## self-trapped holes (a peroxide at charge +2) in amorphous Ga-Zn oxide (Ga:Zn = 1:2), within a few Å of an O site at EV, original Zn–O bond distances 1.94/1.95/1.99/2.04 Å
DD-PBE0 results
remark: a learned potential made the glass; not checked against measurements, and a related check on crystals missed; a single hole may be bound too weakly; one site in one model
transition level below conduction band (+2/+1): 2.62 eV
transition level below conduction band (+1/0): 3.18 eV
transition level above valence band (+2/+1): 1.36 eV
transition level above valence band (+1/0): 0.80 eV

## Cl on O's site in amorphous InGaZnO4, at an O site originally bonded to Zn at 1.91 Å, In at 2.16 Å, In at 2.16 Å, In at 2.29 Å
DD-PBE0 results
remark: a learned potential made the glass; not checked against measurements; one site in one model; one of its charges may have a lower form
transition level below conduction band (+1/-1): -0.64 eV

## an O vacancy holding one H in amorphous In-W oxide (In:W = 5:1), mean over sites
HSE06 (relaxed in HSE06) results
remark: a learned potential made the glass; not checked against measurements; the RPA puts such levels lower in energy; single trapped electrons weren't searched, and may be lower in hybrids; some of its traps are shallow in r2SCAN, and may ionise in a larger cell
transition level below conduction band (+1/-1): -0.36 eV

## oxygen interstitial (O_i) in a-In-Ga-Zn-O with In:Ga:Zn = 2:3:1, site that relaxes to a peroxide ion in charge state 0, with one O bonded to Ga at 1.90 Å and In at 2.16 Å and the second O to Ga at 1.94 Å and Zn at 2.18 Å
DFT-r2SCAN results
remark: a learned potential made the glass; not checked against measurements, and a related check on crystals missed; a single hole may be bound too weakly; one site in one model; includes a lasting rearrangement of the glass
transition level below conduction band (0/-1): 1.17 eV
transition level below conduction band (-1/-2): 1.29 eV
transition level above valence band (0/-1): 0.32 eV
transition level above valence band (-1/-2): 0.20 eV

## an interstitial O2 molecule in amorphous Ga-Zn oxide (Ga:Zn = 1:1), mean over sites beside voids
DD-PBE0 results
remark: a learned potential made the glass; not checked against measurements, and a related check on crystals missed
transition level below conduction band (0/-2): 1.47 eV
transition level below conduction band (0/-1): 1.50 eV
transition level below conduction band (-1/-2): 1.44 eV

## interstitial O in amorphous In-Ga oxide (In:Ga = 1:1), at a site where it rests at charge 0 as a peroxide ion, with O bonded to Ga at 1.94 Å, In at 2.27 Å, and O bonded to Ga at 1.89 Å, Ga at 2.07 Å
DFT-HSE06 results
remark: a learned potential made the glass; not checked against measurements, and a related check on crystals missed; a single hole may be bound too weakly; one site in one model
transition level below conduction band (0/-1): 0.14 eV
transition level below conduction band (-1/-2): 1.11 eV
transition level above valence band (0/-1): 2.50 eV
transition level above valence band (-1/-2): 1.52 eV